Simulation summary

Calculations on BaLaSmCuO5 (No. 65) with r2SCAN+U yield a bulk modulus of 131 GPa.